Calculated properties

Compound, Case, Functional, Remark, Result
gaseous GaH(NMe3), name: hydrido(trimethylamine)gallium, G0W0@ωB97X-D3(BJ)//ωB97X-D3(BJ), not checked against measurements, "IE of occupied level 8, numbered from the top with degenerate levels merged 17.1 eV; IE of occupied level 9, numbered from the top with degenerate levels merged 20.4 eV; IE of occupied level 10, numbered from the top with degenerate levels merged 23.6 eV; IE of occupied level 11, numbered from the top with degenerate levels merged 23.7 eV; IE of occupied level 12, numbered from the top with degenerate levels merged 24.7 eV; IE of occupied level 13, numbered from the top with degenerate levels merged 25.0 eV"
gaseous GaMe2Cl, name: chlorodimethylgallium, G0W0@ωB97X-D3(BJ)//ωB97X-D3(BJ), not checked against measurements, "IE of occupied level 8, numbered from the top with degenerate levels merged 22.5 eV; IE of occupied level 9, numbered from the top with degenerate levels merged 24.1 eV; IE of occupied level 10, numbered from the top with degenerate levels merged 26.5 eV; IE of occupied level 11, numbered from the top with degenerate levels merged 26.5 eV"
gaseous SnCl4(NH3), name: amminetetrachlorotin, G0W0@ωB97X-D3(BJ)//ωB97X-D3(BJ), not checked against measurements, "IE of occupied level 8, numbered from the top with degenerate levels merged 18.9 eV; IE of occupied level 9, numbered from the top with degenerate levels merged 24.3 eV; IE of occupied level 10, numbered from the top with degenerate levels merged 24.9 eV; IE of occupied level 11, numbered from the top with degenerate levels merged 25.6 eV; IE of occupied level 12, numbered from the top with degenerate levels merged 30.0 eV"
gaseous SnCl2(PMe3), name: dichloro(trimethylphosphine)tin, G0W0@ωB97X-D3(BJ)//ωB97X-D3(BJ), not checked against measurements, "IE of occupied level 8, numbered from the top with degenerate levels merged 12.9 eV; IE of occupied level 9, numbered from the top with degenerate levels merged 14.5 eV; IE of occupied level 10, numbered from the top with degenerate levels merged 14.9 eV; IE of occupied level 11, numbered from the top with degenerate levels merged 15.1 eV; IE of occupied level 12, numbered from the top with degenerate levels merged 15.8 eV; IE of occupied level 13, numbered from the top with degenerate levels merged 16.2 eV"
gaseous AlH(NEtMe2), name: (ethyldimethylamine)hydridoaluminium, G0W0@ωB97X-D3(BJ)//ωB97X-D3(BJ), not checked against measurements, "IE of occupied level 8, numbered from the top with degenerate levels merged 14.7 eV; IE of occupied level 9, numbered from the top with degenerate levels merged 15.6 eV; IE of occupied level 10, numbered from the top with degenerate levels merged 16.5 eV; IE of occupied level 11, numbered from the top with degenerate levels merged 17.1 eV; IE of occupied level 12, numbered from the top with degenerate levels merged 17.4 eV; IE of occupied level 13, numbered from the top with degenerate levels merged 20.2 eV"
gaseous In(OiPr), name: isopropoxoindium, G0W0@ωB97X-D3(BJ)//ωB97X-D3(BJ), not checked against measurements, "IE of occupied level 8, numbered from the top with degenerate levels merged 15.0 eV; IE of occupied level 9, numbered from the top with degenerate levels merged 15.7 eV; IE of occupied level 10, numbered from the top with degenerate levels merged 18.7 eV; IE of occupied level 11, numbered from the top with degenerate levels merged 22.3 eV; IE of occupied level 12, numbered from the top with degenerate levels merged 23.6 eV; IE of occupied level 13, numbered from the top with degenerate levels merged 24.3 eV"
gaseous SnF2(NH2)2, name: diamidodifluorotin, G0W0@ωB97X-D3(BJ)//ωB97X-D3(BJ), not checked against measurements, "IE of occupied level 8, numbered from the top with degenerate levels merged 27.3 eV; IE of occupied level 9, numbered from the top with degenerate levels merged 35.5 eV"
gaseous GaHMeCl, name: chlorohydrido(methyl)gallium, G0W0@ωB97X-D3(BJ)//ωB97X-D3(BJ), not checked against measurements, "IE of occupied level 8, numbered from the top with degenerate levels merged 24.3 eV; IE of occupied level 9, numbered from the top with degenerate levels merged 26.9 eV; IE of occupied level 10, numbered from the top with degenerate levels merged 26.9 eV"